crystal  symmetry  case  method  remark  result
baddeleyite-type hafnium(IV) oxide  -  substitutional N impurity at the O site next to a substitutional S impurity at the O site, charge 0, spin 1/2, on the O site with 4 Hf at a mean 2.20 Å and the O site with 3 Hf at a mean 2.08 Å, about C1 symmetry, nucleus: N with 4 Hf at 2.14 to 2.33 Å, part of the defect and with the most spin  DD-PBE0 on HSE06 geometries  this charge is never the stable one  isotropic part of the nitrogen-14 hyperfine tensor 32.1 MHz; nitrogen-14 anisotropic hyperfine parameter (A∥ − a)/2 21.7 MHz; ¹⁴N NQCC 3.68 MHz; net spin within the atom's Voronoi cell 0.444 electrons
an adatom of Sn on free-standing monolayer InSe  -  -  hybrid DFT (HSE06)  such sites, shapes and spins missed their lab check  total spin moment, charge state +2 0.0 μ_B; Sn–Se bond length to the nearest neighbor (q = +2) 2.81 angstrom; h_Sn above the outer atomic plane (q = +2) 1.70 angstrom; atomic charge of Sn by Bader partitioning, total charge +2 1.06 e; total spin moment, charge state +1 1 μ_B; Sn–Se bond length to the nearest neighbor (q = +1) 2.83 angstrom
Mo(cyclo[CCHCHCHCH]) adsorbed on Mo/Si-terminated tetragonal MoSi2(110)  -  -  RPBE//rev-vdW-DF2  the same calculation in rev-vdW-DF2 missed its lab check  formation energy relative to Mo(s), CH4(g) and H2(g) 6.89 eV
hexagonal carborundum  P63mc  Mg_Si at a 90° Si-core Shockley partial on the (0001) basal plane, 4H polytype, Burgers vector 1/3⟨1-100⟩, line along ⟨11-20⟩, glide plane (0001), core structure: glide set, with the double-period reconstruction, one defect per 12.3 Å of line  DFT (r2SCAN)  not checked against measurements  charge transition level ε(+1/0) at the dislocation core, relative to the bulk VBM 0.64 eV; charge transition level ε(0/-2) at the dislocation core, relative to the bulk VBM 1.45 eV; (+1/0) transition level above the bulk valence band maximum for the defect in bulk material 0.06 eV; (0/-1) transition level above the bulk valence band maximum for the defect in bulk material 0.43 eV; (-1/-2) transition level above the bulk valence band maximum for the defect in bulk material 0.89 eV
substitutional F at the O site in amorphous InGaZnO4  -  O site with d(O–Zn) = 1.96 Å and d(O–In) = 2.03, 2.08 Å in the defect-free cell  DD-PBE0  a learned potential made the glass; not checked against measurements; one site in one model  Fermi level, counted upwards from the conduction band minimum, at which the ion takes two electrons and parts into a neutral O vacancy and a distant ion (charge +1) -0.16 eV
hexagonal gallium mononitride  -  substitutional Cd impurity at the Ga site next to the F interstitial, charge -1, spin 1/2, about C1 symmetry, nucleus: Ga with 4 N at 1.93 to 1.95 Å, 4.54 Å from the atom with the most spin  PBEsol on HSE06 geometries  -  nuclear quadrupole coupling constant (NQCC) of gallium-69 -4.69 MHz; net spin within the atom's Voronoi cell 0.008 electrons
cubic aluminium  Fm-3m  bound vacancy–iodine pair  DFT (r2SCAN)  not checked against measurements; the small cell strains the interstitial, raising its energy  log10 of the vacancy-to-host-atom ratio at which half of the iodine is trapped at 100 °C -53.7; log10 of the vacancy-to-host-atom ratio at which half of the iodine is trapped at 400 °C -29.3; log10 of the vacancy-to-host-atom ratio at which half of the iodine is trapped at 800 °C -17.9
AlN(10-10) with each surface Al terminated by one F and each surface N by one H  -  etch step *NH + HCl(g) → Cl (on 1 Al) + *NH-H (HCl splitting its H-Cl bond), supercell cross-section 0.93 nm²  r²SCAN+rVV10  the product has a lower form  calculated thin-slab band gap including surface states with the products adsorbed 5.26 eV
oxygen vacancy (V_O) close to the interface between amorphous La2O3 and amorphous SiO2  -  at a depth of 1.5 Å in amorphous La2O3 from interface 2, 4-fold coordinated by La  hybrid DFT (HSE06)  one site in one model; a lower electronic state wasn't relaxed; a nearby site is lower; a lower state of another sort isn't counted; not converged with the cell's size; a lower structure may be missing; this method missed its lab check  effective U for charge state +1 0.15 eV
cubic titanium(III) nitride  Fm-3m  (100) cleavage through a layer of substitutional Ru on Ti sites, 2.79 Ru/nm² (1 per 4 in-plane primitive cells), charge-neutral cell, cleaved between planes 2.12 Å apart, Ti and N in the outermost layer of both faces  DFT (r2SCAN)  not checked against measurements  change in work of separation per Ru solute atom vs. the undoped crystal, without surface relaxation -0.76 eV; peak tensile stress in unrelaxed cleavage 30.7 GPa; relative shift of the maximum traction from the pure-crystal value -4.3 %
initially clean Ag(111) after adsorption of 4.6 O atoms per nm²  -  removal of one surface atom as Ag(g), 0.86 nm^2 surface supercell  rev-vdW-DF2//r²SCAN+rVV10  not checked against measurements; a rebuilt layer, which a real surface needn't reach; an upper bound  removal energy of the most easily removed site found, with surface species providing any ligands 2.99 eV
zinc-blende gallium monoarsenide  -  substitutional Ta impurity at the Ga site, q = +1, S = 1/2, n_def = 1 × 10²⁰ cm⁻³, no scattering by free electrons or holes  r²SCAN + T-matrix and Boltzmann transport  this method missed its lab check on dopants that give free carriers; the defect's scattering is probably a little low; leaves out scattering by the defect's spin or reorientation; the force constants are rough; sensitive to a small gap between the defect's levels  lattice thermal conductivity reduction at 300 K 54 %; Δ(1/κ) at 300 K 28 m K/kW
amorphous InGaZnO_x (In/Ga/Zn molar ratio 1/1/2)  -  O atom (bonded to 1 In and 2 Ga; 2.58 Å from the defect) at an O vacancy (charge 0; the missing O was bonded to 1 In, 1 Ga and 2 Zn; nearest metals Ga at 1.6 Å, In at 1.6 Å, Zn at 2.7 Å, Zn at 2.9 Å and Ga at 3.1 Å)  DFT (r2SCAN)  not checked against measurements; a learned potential made the glass; with the core hole its sign may differ  initial-state O 1s core-level binding energy shift relative to the O average in the defect-free film 0.11 eV; change in the atom's initial-state O 1s binding energy on introducing the defect -0.12 eV
gaseous SiCl3(OtBu)  -  name: (tert-butoxy)trichlorosilane  binary-encounter-Bethe (BEB) theory on G0W0 levels//ωB97X-D3(BJ)  not checked against measurements  electron kinetic energy at the ionisation cross-section peak (E_peak) 74 eV
zinc on the hafnium site near the interface of a-HfO2 on a-InGa3Zn2O8  -  at a depth of 2.5 Å in amorphous HfO2 from interface 2, 6-fold coordinated by O  DFT (r2SCAN)  one site in one model; the glass itself may hold the carrier; includes a wider rearrangement of the stack; involves a charge at which the stack's own anions bond to each other; the same calculation in HSE06 missed its lab check  (+3/+2) charge transition level above the a-InGa3Zn2O8 VBM 0.16 eV
amorphous In-Ga-Zn oxide (In:Ga:Zn = 1:3:6)  -  Zn atom (neighbours O at 1.97, 2.02 and 2.10 Å; H at 1.68 Å; nearest metal Ga at 3.01 Å; 1.68 Å from the defect) at interstitial H (charge -1; as H on metal; nearest metals Zn at 1.7 Å, Ga at 1.9 Å, Ga at 2.8 Å, In at 2.8 Å and Zn at 2.9 Å)  DFT (r2SCAN)  not checked against measurements; a learned potential made the glass; usually not the lowest form at this charge; without the cell's charged background, about 0.2 eV higher per unit of positive charge; with the core hole its sign may differ  initial-state Zn 1s core-level binding energy shift relative to the Zn average in the defect-free film 0.34 eV; change in the atom's initial-state Zn 1s binding energy on introducing the defect 0.11 eV
beta-gallium sesquioxide  C2/m  substitutional Ca impurity at the Ga site next to an O monovacancy, charge 0, spin 1/2, on the O site with 3 Ga at a mean 1.91 Å and the Ga site with 6 O at a mean 2.00 Å, about C1 symmetry, nucleus: O with 4 Ga at 1.86 to 2.07 Å, 1.86 Å from the atom with the most spin  hybrid DFT (HSE06)  this charge is never the stable one  isotropic hyperfine parameter a for ¹⁷O -34.3 MHz; axial component of the ¹⁷O hyperfine tensor, (A∥ − A_iso)/2 -7.22 MHz; nuclear quadrupole coupling constant of ¹⁷O -2.45 MHz; η_EFG 0.12; net spin within the atom's Voronoi cell 0.043 electrons; local s-channel spin population (PAW-sphere projection) 0.004 electrons
gaseous BeCl  -  name: beryllium monochloride  binary-encounter-Bethe (BEB) theory on G0W0 levels//ωB97X-D3(BJ)  this method missed its lab check  σ_max (total electron-impact ionization) 5.57 Å²
α-cristobalite SiO2(101) with 4.9 single silanols per nm²  -  C atom (in C6H19N3Sb; bonded to 3 H and N; C-N 1.48 Å; one of 2 alike) of reacted Sb(NMe2)3 (turned into C6H19N3Sb (with H from the slab, on O)), coverage 0.61 per nm²  r²SCAN ΔSCF on r²SCAN+rVV10 geometries  not checked against measurements; other products may be lower; less sure, as electrons probably drifted into a level that the hole pulls down  core-level C 1s binding-energy shift (relative to C bonded to 3 H and N in gaseous Sb(NMe2)3) 0.86 eV
clean (111) surface of copper  -  band of the antisymmetric Mo-C stretch of C bonded to Mo and O (3 modes per cell) at the reacting site after the step Mo(CO)6 → Mo(CO)5* + CO*, supercell cross-section 0.9 nm²  r²SCAN+rVV10  such values missed their lab check in r2SCAN+rVV10; the product may have lower forms  ν̃_harm of the band's lowest-wavenumber component 385 cm^-1; harmonic vibrational frequency of the band's highest mode 401 cm^-1
O diffusion along the coincidence interface of Ru(0001) with Si-terminated 3C-SiC(111)  -  lattices matched 4:3 by surface cells, in-plane rotation 30°, SiC lattice strained to fit by 1.4% and 1.4%  DFT (r2SCAN)  this method missed its lab check; an idealized interface  E_m of interstitial O along [2-1-10] 1.76 eV; E_m of interstitial O along [01-10] 1.76 eV
dissociation of adsorbed SiHF into adsorbed SiH and F on Ni/Si-terminated NiSi(010) (b < a < c setting)  -  -  r²SCAN+rVV10//rev-vdW-DF2  the same calculation in rev-vdW-DF2 missed its lab check; the barrier may be far too high, as the top wasn't joined to the reactant; no saddle, as the path falls straight to the products  maximum energy along the proposed reaction path, relative to the adsorbed reactant 0.50 eV
the aqueous cleavage of the Al-P bond of Al(OH)2(H2O)-PH2 (a cluster model of AlP) by HBr  -  3 further explicit waters, etchant at 1 mol/L, its parts already together, a path on which the metal first binds the new group  ωB97M-V/C-PCM//B3LYP-D4  this method missed its lab check; the metal has fewer neighbors than in many solids, so may react far more easily than its film; the metal may hold too few waters; ωB97M-V's barriers on metals are below measured ones  activation free energy at 25 °C (largest rise from the reactants or any earlier minimum) 37.7 kJ/mol; base-10 logarithm of the per-bond Eyring rate in s⁻¹ at 25 °C and a pre-associated etchant concentration of 1 mol L⁻¹ 6.2
interstitial fluorine just below the aluminum-terminated (110) surface of Al3Ti  -  F in its lowest-energy position at 2.15–5 Å depth, 1.4 atoms nm⁻²  rev-vdW-DF2  -  signed vertical distance of F above the clean slab's top atoms -3.02 angstrom; d_min(F–Al) 1.87 angstrom; d_min(F–Ti) 2.03 angstrom; QTAIM charge of F -1.05 e